Computed values

We ran LDA on the (110) facet of orthorhombic PbCl2 (7.2 Å thin film) (remark: doubtful: it includes the strain energy of another functional's geometry) and found that its surface energy per unit area is 0.3 J m⁻².
When the (110) facet of La4RuAu (C2/c) (13.9 Å thin film) is calculated with r2SCAN+SOC, the density of electronic states g(E) within roughly 0.2 eV on either side of the Fermi level is 0.978 states/eV per atom.
When a S-for-N substitution in Hf2InN (R-3m) (1/7 substitution) is calculated with WC (remark: doubtful: it includes the strain energy of another functional's geometry), the substitution energy E_sub is 2.2 eV.
When a neutral missing Sb atom (next to 3 Al and 1 Ga) in Ga2AlSb3 (P6_3mc) (supercell size: 36 atoms) is calculated with r²SCAN, the largest local magnetic moment (spin contribution) is 0.130 μB.
When the (11-20) surface of Sr2AgO2Br (R-3m) (8.0 Å film) is calculated with r2SCAN+D3(BJ), the surface energy per unit area is 0.8 J m⁻².
When Sr2GeO4 (I4/mmm) is calculated with rSCAN, the electron effective mass is 0.41 m_e.
When the (11-20) facet of RbLiPdF6 (P312) (5.2 Å thin film) is calculated with HSE, the EA is 6.5 eV.
When a neutral missing Au atom in Mg3Au2Zn (P4/mmm) (24-atom supercell, elemental reference states) is calculated with r2SCAN+SOC (remark: doubtful: it includes the strain energy of another functional's geometry), the formation enthalpy is 1.3 eV.
We ran r²SCAN on neutral H in an interstitial position in Zn3GaO4 (I-42m) (supercell size: 32 atoms) and found that its density of electronic states g(E) within roughly 0.4 eV on either side of the Fermi level is 0.089 states/eV per atom.
When a Pb-for-Ga substitution (next to 1 N) in Ga7AlN5As3 (P3m1) (1/14 substitution) is calculated with PET-OMAD-S (machine-learned potential), the substitution energy E_sub is 3.1 eV.
When the (110) facet of Ca2LaZn3 (P4/mmm) (10.2 Å thin film) is calculated with r²SCAN, the average nearest-neighbour interatomic distance is 3.054 Å, the slab thickness between the outermost nuclei is 8.001 Å and the separation of the closest pair of atoms is 3.022 Å.
We ran HSE06+D3 on Hf2ZrS4Se2 (Cm) and found that its calculated direct gap E_g,dir is 1.720 eV and its hole conductivity effective mass (directional harmonic mean) is 0.339 m_e.